C5 Nb1 Si2 Ti2 in P3m1, neutral interstitial Nb (Nb$_\text{i}$), 30-atom cell, from the pure elements by SevenNet-0 (machine-learned potential) (remark: doubtful: the cells may differ in a second way, such as a distortion that only some of them made, so their differences needn't come from the stated change) -> defect formation energy -1.78 eV
In5 Pd1 Y3 in P31m, neutral Y vacancy defect (Vac$_\text{Y}$), 27-atom cell, from the pure elements by DFT-PBEsol -> defect formation energy 3.10 eV
Al1 Ge3 Ni4 Sr2 in P$\bar{4}$m2, neutral Ge vacancy defect (Vac$_\text{Ge}$) (4-fold site), 30-atom cell, from the pure elements by DFT-r2SCAN -> defect formation energy 2.70 eV
As3 Sb2 Sc6 Te1 in C2/m, neutral Sb vacancy defect (Vac$_\text{Sb}$), 36-atom cell, from the pure elements by DFT-r2SCAN -> defect formation energy 2.97 eV
Cl4 F2 Os1 Rb2 in C2/m, neutral Cl vacancy defect (Vac$_\text{Cl}$), 36-atom cell, from the pure elements by r2SCAN+D3(BJ)-ATM (remark: doubtful: it includes the strain energy of another functional's geometry) -> defect formation energy 3.29 eV
Co2 La2 Si1 in R$\bar{3}$m, neutral interstitial La (La$_\text{i}$), 35-atom cell, from the pure elements by DFT-PBEsol -> defect formation energy 0.84 eV
Ga3 Pd2 Y2 in C2/m, neutral Ga vacancy defect (Vac$_\text{Ga}$) (6-fold site), 28-atom cell, from the pure elements by DFT-HSE06 (remark: doubtful: it includes the strain energy of another functional's geometry) -> defect formation energy 1.95 eV
Al1 Pt9 Ta2 in P4/mmm, neutral Ta vacancy defect (Vac$_\text{Ta}$), 24-atom cell, from the pure elements by DFT-PBEsol -> defect formation energy 1.91 eV
Ca2 Mn1 N4 W1 in Pmn2$_{1}$, neutral N vacancy defect (Vac$_\text{N}$) (site 2 of 3), 32-atom cell, from the pure elements by DFT-PBEsol -> defect formation energy 2.67 eV
Bi1 Ga1 O3 in Pnma, neutral Ga vacancy defect (Vac$_\text{Ga}$), 40-atom cell, from the pure elements by DFT-HSE06 (remark: doubtful: it includes the strain energy of another functional's geometry) -> defect formation energy 6.53 eV
As4 In7 P2 Sb1 in R3m, neutral P vacancy defect (Vac$_\text{P}$) (site 1 of 2), 42-atom cell, from the pure elements by DFT-r2SCAN (remark: doubtful) -> defect formation energy 2.71 eV
I1 Mo3 Se3 in R$\bar{3}$, neutral Se antisite on the I site (Se$_\text{I}$), 28-atom cell, from the pure elements by DFT-r2SCAN -> defect formation energy 0.23 eV
Ba4BiP in P4/mmm, neutral Bi-on-Ba antisite, 24-atom cell, from the pure elements by r2SCAN+rVV10 -> defect formation energy 0.38 eV
ordered Ge$_{1.25}$Si$_{1.75}$C in P1, neutral Ge vacancy defect (Vac$_\text{Ge}$) (site 1 of 5), 32-atom cell, from the pure elements by DFT (LDA) (remark: doubtful: it includes the strain energy of another functional's geometry) -> defect formation energy 0.93 eV
Al1 As7 In7 P1 in Pmm2, neutral As vacancy defect (Vac$_\text{As}$) (site 2 of 7), 32-atom cell, from the pure elements by MACE-MPA-0 (machine-learned potential) -> defect formation energy 1.91 eV
Al3 Cu1 Y3 in P$\bar{1}$, neutral Cu vacancy defect (Vac$_\text{Cu}$), 28-atom cell, from the pure elements by SevenNet-l3i5 (machine-learned potential) -> defect formation energy 1.36 eV